Simulation summary

Compound	Space group	Case	Theory	Calculated band gap [eV]
Sc3Au2CuZn3(10-10) surface	P-62m	18.2 Å thick	hybrid DFT (HSE06)	0.00
TlInSe(1 0 0) surface	C2/m	21.6 Å thick	hybrid DFT (HSE06)	0.00
B3P2N	Cmcm	-	r²SCANh	0.50
Sc4PdCu2Ga	R-3m	-	hybrid DFT (HSE06)	0.00
Fe7Si(1 0 0) surface	I4/mmm	7.9 Å thick	HISS	0.00
Sn2Ge8S2Te7Se	Pm	-	hybrid DFT (HSE06)	0.53
Heusler TiPd2Al(1 1 0) surface	Fm-3m	6.6 Å thick	HISS	0.00
La2Rh2Au(1 1 0) surface	Cmmm	7.6 Å thick	hybrid DFT (HSE06)	0.00